Calculations on Ti5CrSb2 (I4/mcm) with r2SCAN meta-GGA yield an electrons per atom (filled shells, Ti 3d) of 3.0, a band centre from the Fermi level (filled shells, Ti 3d) of -1.46 eV, an electrons per atom (filled shells, Cr 3d) of 5.1, a band centre from the Fermi level (filled shells, Cr 3d) of -1.98 eV, an electrons per atom (filled shells, Sb 5s) of 1.5 and a band centre from the Fermi level (filled shells, Sb 5s) of -10.43 eV.
With r2SCAN meta-GGA, we obtain for Sc₃RuGe₃ (C2/m, #12) a reflectance (450 nm) of 45 %, a reflectance (550 nm) of 44 %, a reflectance (633 nm) of 42 % and a reflectance (650 nm) of 42 %.
Calculations on Sc₅PTe₄ (R3̄m, #166) with r2SCAN meta-GGA yield a mean interband ε2 from 800 to 2500 nm of 12.
Calculations on La2Co2Sn (Cmmm) with r2SCAN meta-GGA yield a resistivity times mean free path along worst axis of 43.2 ×10⁻¹⁶ Ω m².
Calculations on CaZn2Si2 (I4/mmm) with r2SCAN meta-GGA yield a field gradient Vzz (Ca) of 0.93 ×10²¹ V/m², a field gradient's asymmetry (Ca) of 0.00, a quadrupole coupling size (Ca) of 0.917 MHz, a highest NQR line (Ca) of 0.196 MHz, a field gradient Vzz (Zn) of -2.64 ×10²¹ V/m² and a field gradient's asymmetry (Zn) of 0.00.
Calculations on K₂Na(CO₃)(HCO₃)·2H₂O (Pnma, #62) with r2SCAN+rVV10 yield a bulk over shear modulus of 2.56, a longitudinal sound speed of 4.24 km/s, a transverse sound speed of 2.15 km/s, a mean sound speed of 2.41 km/s, a Debye temperature of 320 K and a minimum lattice thermal conductivity of 0.95 W/(m K).
With r2SCAN meta-GGA, we obtain for PdPt2Sb2 (R-3m) an elastic constant (C11) of 173 GPa, an elastic constant (C12) of 129 GPa, an elastic constant (C13) of 101 GPa, an elastic constant (C33) of 213 GPa, an elastic constant (C44) of 46.3 GPa and an elastic constant (C14) of 12.0 GPa.
Calculations on ThB2C (R-3m) with r2SCAN meta-GGA yield a bulk modulus of 185 GPa.
Calculations on Pd₄CuAl₅ (P4/mmm, #123) with r2SCAN meta-GGA yield a bulk modulus of 164 GPa.
With r2SCAN meta-GGA, we obtain for Y₄Mg₂C (Cmmm, #65) a plasma frequency of 0.95 eV, a rms Fermi velocity of 1.50 ×10⁵ m/s, a resistivity times mean free path of 94.3 ×10⁻¹⁶ Ω m², a lowest plasma frequency of 0.88 eV, a highest plasma frequency of 1.05 eV and a resistivity times mean free path along best axis of 76.7 ×10⁻¹⁶ Ω m².
Calculations on TlTmGeCl₆ (P312, #149) with r2SCAN+rVV10 (remark: 4f levels left out) yield an energy above hull of 37 meV/atom, a density of 4.05 g/cm³ and a formation energy with spin-orbit coupling of -1.751 eV/atom.
With r2SCAN meta-GGA, we obtain for CrAlSi (Fdd2, #43) an interband ε2 (0.5 eV) of 16, an interband ε2 (0.75 eV) of 12, an interband ε2 (1 eV) of 19, an interband ε2 (1.25 eV) of 26, an interband ε2 (1.5 eV) of 21 and an interband ε2 (2 eV) of 16.